compound & case & method & remark & result \\
\hline
bulk solid Fe₂(CO)₆(Se₂) & molecular crystal, space group P-1, Z = 2 in the primitive cell & r2SCAN+rVV10//rev-vdW-DF2 & the same calculation in rev-vdW-DF2 missed its lab check on differences between like compounds & static-lattice sublimation energy 101.7 kJ mol⁻¹; heat of sublimation at 298 K 97.0 kJ mol⁻¹ \\
solid Gd(thd)3(C7H10N2) (C7H10N2 has SMILES CN(C)c1ccncc1) & molecular crystal, s.g. P21, 2 f.u. per primitive cell, hypothetical, terbium-analogue packing & PBE0-D4//rev-vdW-DF2 & the same calculation in rev-vdW-DF2 missed its lab check on differences between like compounds & static-lattice sublimation energy 175.5 kJ mol⁻¹; ΔH_subl at 298 K (est., static energy less 2RT) 170.5 kJ mol⁻¹; D4 term of the sublimation energy excluding zero-point and thermal effects 225.5 kJ mol⁻¹ \\
sublimation 1/2 In2(dmae)2(Me)4(s) → InC6H16NO(g) & molecular crystal, space group Pna21 & r2SCAN-D4//rev-vdW-DF2 & the same calculation in rev-vdW-DF2 missed its lab check on differences between like compounds & static-lattice sublimation energy 132.9 kJ mol⁻¹; heat of sublimation at 298 K 127.6 kJ mol⁻¹ \\
solid Li(C17H35N4) (C17H35N4 has SMILES CCN(CC)CCN=C(C)C=C(C)[N-]CCN(CC)CC) & molecular crystal, space group P-1, Z = 4 in the primitive cell & r2SCAN+rVV10//rev-vdW-DF2 & the same calculation in rev-vdW-DF2 missed its lab check on differences between like compounds & static-lattice sublimation energy 139.8 kJ mol⁻¹; ΔH_subl at 298 K (est., static energy less 2RT) 134.9 kJ mol⁻¹ \\
solid Fe(C5H3BrI)(C5H5) (C5H3BrI has SMILES Brc1c[cH-]cc1I) & molecular crystal, space group P212121, 4 formula units per primitive cell & rev-vdW-DF2 & this method missed its lab check on differences between like compounds; this functional's sublimation energies depend on the pseudopotentials & static-lattice sublimation energy 100.1 kJ mol⁻¹; heat of sublimation at 298 K 95.7 kJ mol⁻¹; energy cost of breaking up the lattice into free molecules without geometry relaxation 102.3 kJ mol⁻¹; negative of the intramolecular strain energy in the crystal -2.2 kJ mol⁻¹ \\
sublimation 1/2 Ga2(C12H27O4Si)2(Me)4(s) → GaC14H33O4Si(g) (C12H27O4Si has SMILES CC(C)(C)O[Si]([O-])(OC(C)(C)C)OC(C)(C)C) & molecular crystal, space group Pnn2, 2 formula units per primitive cell, hypothetical packing copied from the Al analogue & rev-vdW-DF2 & this method missed its lab check on differences between like compounds; this functional's sublimation energies depend on the pseudopotentials & static-lattice sublimation energy 152.4 kJ mol⁻¹; ΔH_subl at 298 K (est., static energy less 2RT) 147.5 kJ mol⁻¹ \\